Simulation summary

H-containing Pt_Si complex near the interface of HfO2/SiO2 on Si0.75Ge0.25(001) coherently strained to Si, 3.1 Å into the Si0.75Ge0.25 from interface 1, the upper (001) face of Si0.75Ge0.25 against SiO2
functional: HISS
remark: one site in one model; not checked against measurements
hydrogen binding energy (positive when bound, relative to the free atom) for a charge-conserving reaction at q = 0: 2.27 eV
hydrogen binding energy (positive when bound, relative to the free atom) for a charge-conserving reaction at q = -1: 2.57 eV
hydrogen binding energy (positive when bound, relative to the free atom) for a charge-conserving reaction at q = -2: 2.36 eV
binding energy with respect to free atomic hydrogen (positive if favorable) for a Fermi level at the Si0.75Ge0.25 valence band edge: 2.33 eV
H binding energy Eb (free-atom reference, positive if bound, EF at Si0.75Ge0.25 midgap): 2.47 eV
binding energy with respect to free atomic hydrogen for a Fermi level at the Si0.75Ge0.25 conduction-band edge (positive means favourable): 2.57 eV

Si vacancy with added H near the interface of pseudomorphic Si0.75Ge0.25 on Si(001), 3.4 Å into the Si from interface 1
functional: r2SCAN
remark: one site in one model; a nearby site is lower; a lower state of another sort isn't counted; not checked against measurements
hydrogen binding energy (positive when bound, relative to the free atom) for a charge-conserving reaction at q = 0: 3.10 eV
binding energy with respect to free atomic hydrogen (positive if favorable) for a Fermi level at the Si0.75Ge0.25 valence band edge: 3.10 eV

an O vacancy with added H near the interface of HfO2/SiO2 on Si(001) (model 2), 2.6 Å into the amorphous SiO2 from interface 1, the upper (001) face of Si against SiO2
functional: HSE06
remark: one site in one model; not checked against measurements
hydrogen binding energy (positive when bound, relative to the free atom) for a charge-conserving reaction at q = +1: 4.18 eV
hydrogen binding energy (positive when bound, relative to the free atom) for a charge-conserving reaction at q = 0: 2.58 eV
H binding energy with respect to the isolated atom, Fermi energy at the valence-band edge of Si (positive if binding is favourable): 2.92 eV
Eb vs. free H atom (EF at Si midgap, positive if bound): 2.58 eV
energy gained on binding a free hydrogen atom when the Fermi level lies at the conduction band minimum of silicon: 2.82 eV